DFT results

Crystal & Symmetry & Case & Functional & Result \\
\hline
orthorhombic La$_{2}$Rh$_{4}$NiAs$_{3}$ & C222 & - & rVV10 & density of states within about 0.4 eV of the Fermi level 0.814 states/eV per atom; spin polarisation near the Fermi level -6.22 %; largest spin moment on one atom 0.309 μB \\
monoclinic Zr$_{3}$FeSi$_{3}$ & C2/m & gallium substitutional on silicon (next to 3 Fe), substitution level 1/18 & r2SCAN meta-GGA & density of states within about 0.4 eV of the Fermi level 0.492 states/eV per atom \\
NiAs-type SnCu & - & scandium substitutional on tin, substitution level 1/16 & mBEEF & density of states within about 0.4 eV of the Fermi level 0.343 states/eV per atom \\
monoclinic Sc$_{6}$SiSe$_{3}$S$_{2}$ & C2/m & - & vdW-DF2 & density of states within about 0.4 eV of the Fermi level 0.503 states/eV per atom \\
tetragonal ordered CaRh$_{2}$In$_{0.5}$Ga$_{1.5}$ & P-4m2 & neutral indium-on-rhodium antisite defect (site 1 of 3), cell size N$_{atoms}$ = 30 & optB88-vdW & density of states within about 0.4 eV of the Fermi level 0.462 states/eV per atom \\
hexagonal ZrAuZn$_{4}$ & P6/mmm & neutral zinc-on-zirconium antisite defect, cell size N$_{atoms}$ = 36 & r2SCAN meta-GGA & density of states within about 0.4 eV of the Fermi level 0.331 states/eV per atom \\
tetragonal ordered Mg$_{0.5}$Zn$_{0.5}$Rh$_{2}$Ga & P4/mmm & - & rev-vdW-DF2 & density of states within about 0.4 eV of the Fermi level 0.309 states/eV per atom \\
Nb2VWC3 & R3m & neutral Nb-on-W antisite, 28-atom cell & HSE06 hybrid DFT & density of states within about 0.4 eV of the Fermi level 0.245 states/eV per atom \\
Ti5NbCo6 & C2/m & Fe substituting for Co (next to 5 Co, 2 Nb and 6 Ti), 1 in 12 & BEEF-vdW & density of states within about 0.4 eV of the Fermi level 0.955 states/eV per atom \\
rhombohedral BaCa$_{2}$LaAg$_{4}$ & R-3m & neutral lanthanum-on-calcium antisite defect, cell size N$_{atoms}$ = 32 & HSEsol & density of states within about 0.4 eV of the Fermi level 0.610 states/eV per atom \\
monoclinic TiNb$_{5}$ & C2/m & tungsten substitutional on titanium, substitution level 1/4 & DFT (PBEsol) & density of states within about 0.4 eV of the Fermi level 1.390 states/eV per atom \\
cubic MgRhCuSn & F-43m & - & rev-vdW-DF2 & density of states within about 0.4 eV of the Fermi level 0.478 states/eV per atom \\